According to r2SCAN, monoclinic Ti$_{4}$VN$_{5}$ [C2/m] has a Ti 3d partial density of states at the Fermi level per eV per Ti atom of 0.58, a V 3d partial density of states at the Fermi level per eV per V atom of 0.66 and a N 2p partial density of states at the Fermi level per eV per N atom of 0.092.

According to r2SCAN, Hf2SnP [R3m] has an ε$_{1}$ at 633 nm of 4.0 and an imaginary relative permittivity (2nk) at 633 nm of 18.

According to r2SCAN, cubic La$_{4}$PtAg [F-43m] has a shear modulus μ of 13.0 GPa, a modulus of elasticity in tension of 35.7 GPa, a Poisson's ratio ν of 0.37, a crystallographic density D$_{x}$ of 7.83 g/cm3, a hydrostatic bulk modulus of 46.9 GPa and a universal anisotropic index of 0.14.

At the r2SCAN level, hexagonal Zr$_{3}$Ti [P6$_{3}$/mmc] shows a reflectance at 450 nm of 61 %, a reflectance at 550 nm of 65 %, a reflectance at 633 nm of 62 % and a reflectance at 650 nm of 62 %.

At the r2SCAN level, tetragonal Ag$_{9}$GaAl$_{2}$ [P4/mmm] shows a volume per atom of 16.7 Å3/atom.

According to r²SCAN+U, trigonal HgNiOsO$_{6}$ [P312] has a ΔH$_{f}$ of -0.90 eV/atom.

According to r2SCAN, the 193Ir Mössbauer spectrum of LaIrAsF [P4/nmm] has an Ir IS vs. Ir metal of -0.85 mm/s.

At the r2SCAN level, monoclinic RbYHg$_{2}$F$_{8}$ [C2/m] shows a volume per atom of 16.1 Å3/atom.